Calculated properties

r2SCAN+U run on La2MnCrO6 (P-1) finished: cell volume per atom = 12.0 Å³ per atom